formula  space group  case  theory  remark  result  expt.
rhombohedral Rb2Pt2Ge  R-3m, #166  -  optB86b-vdW  -  interlayer sliding barrier 0.09 meV/Å^2; sliding energy barrier (higher value if there are two interlayer gaps) 0.09 meV/Å^2  -
MgHg2Se3  Imm2  -  evGW0  -  calculated VBM–CBM gap 1.16 eV  -
orthorhombic In2AlN3  Cmc2_1, #36  -  r2SCAN+rVV10  -  atomic volume 13.5 Å^3/atom  -
monoclinic NiIr3Ge4  Pm, #6  -  r2SCAN meta-GGA  -  bulk modulus 179 GPa  -
cubic ScZrOs2  Fm-3m, #225  (311) surface plane  r2SCAN meta-GGA  -  work function Φ 3.44 eV  -
orthorhombic Ba2MnTiO5  Ima2, #46  -  r2SCAN+U  -  bulk modulus 87 GPa  -
cubic lithium antimonide  -  -  r2SCAN+rVV10  -  theoretical density 3.41 g/cc; energy relative to competing phases -76 meV per atom; cohesive energy Ec 2.64 eV/atom  density 3.34 g/cm³ (β, BiF3 type, X-ray density)
orthorhombic VNiSi  Pnma, #62  (101) surface plane  r2SCAN meta-GGA  -  specific surface energy 2.52 J/m2  -
Cd2SnSiAs4  I-4  -  HSE06 hybrid DFT  -  calculated smallest direct gap 0.92 eV  -
cubic LiZnP (lithium zinc phosphide)  F-43m, #216  (211) surface plane  r2SCAN meta-GGA  -  specific surface energy 0.89 J/m2  -
wurtzite-stannite copper cadmium germanium sulfide  -  -  r2SCAN meta-GGA  -  calculated smallest direct gap 0.79 eV  band gap 2.05 eV (orthorhombic)
tetragonal Hf4ZrN4  I4/m, #87  -  r2SCAN+rVV10  -  calculated VBM–CBM gap 0.00 eV  -
tetragonal WPt8  I4/mmm, #139  -  r2SCAN meta-GGA  -  theoretical density 21.08 g/cc; energy relative to competing phases -55 meV per atom; cohesive energy Ec 6.12 eV/atom; DOS at the Fermi level 0.85 per eV per atom  -
tetragonal Sr2Zn3As2O2  I4/mmm, #139  -  derived from HSE06, and from the study of doping limits (r2SCAN, against HSE06's band edges)  -  width of the Fermi-level window between the doping limits 1.07 eV  -
ZrTiZnN  P63mc  (0001) surface, sites: 1  RPA, on RPBE's structures  -  E_ads^RPA(OH) -2.55 eV  -
fersmite (calcium metaniobate)  -  (310) surface plane  r2SCAN+rVV10  -  specific surface energy 1.30 J/m2  -
Cs3AuSi4  Pmmn  (110) surface  r2SCAN meta-GGA  -  specific surface energy 0.23 J/m2  -
orthorhombic KBaPS4  Pnma, #62  (101) surface plane  r2SCAN+rVV10  about 0.7 eV more on a face of like energy  electron affinity (semilocal DFT) 2.41 eV; semilocal ionization energy 4.97 eV  -
hexagonal TmZnAl  P6_3/mmc, #194  -  r2SCAN meta-GGA  -  shear modulus 60 GPa; elastic modulus 144 GPa  -
beta-gallium(III) selenide  Cc, #9  -  the study of doping limits (r2SCAN+rVV10, against HSE06's band edges)  -  n-type pinning energy below the CBM 0.08 eV; p-type dopability limit above the valence band edge -0.08 eV  -
V2Au4C  P-3m1  (0001) surface  r2SCAN meta-GGA  -  work function Φ 4.89 eV  -
tetragonal WBe12  I4/mmm, #139  (112) surface plane  r2SCAN meta-GGA  -  specific surface energy 2.58 J/m2  -
tetragonal Ag2MgGeO4  I-4, #82  neutral oxygen vacancy defect  HSE06 hybrid DFT  -  change in net spin moment caused by a single vacancy 0.00 Bohr magnetons  -
Mg2InSbN4  Pmn21  -  r2SCAN+rVV10  -  atomic volume 13.8 Å^3/atom  -